Calculated properties

| Formula | Symmetry | System | Method | Remark | Result |
|---|---|---|---|---|---|
| In2ZrF6 | C2/m | (010) surface, 7.7 Å film | HSE12s | - | electron affinity (EA) 3.15 eV |
| 6H-BaFeO3 | - | selenium atom occupying an iron lattice site (site 1 of 2), 1 in 6 | PBEsol | - | density of states within about 0.4 eV of the Fermi energy 0.326 states/eV per atom; spin polarization P close to the Fermi level -85.86 %; total spin magnetic moment of the cell 14 Bohr magnetons; largest local magnetic moment (spin contribution) 3.381 Bohr magnetons |
| In5AlAs3Sb3 | No. 6 | neutral indium vacancy (site 1 of 5), 24-atom cell | r2SCAN+D3(BJ)-ATM | - | calculated HOMO-LUMO gap 0.000 eV |
| scandium orthoaluminate perovskite | - | lithium atom occupying an aluminum lattice site, 1 in 8 | PBEsol+SOC | doubtful: the moment doesn't fit the electron count, so bands are partly filled on this k-mesh | total spin magnetic moment of the cell 1.319 Bohr magnetons; largest local magnetic moment (spin contribution) 0.163 Bohr magnetons; maximum magnitude of the site-projected orbital moment 0.003 Bohr magnetons |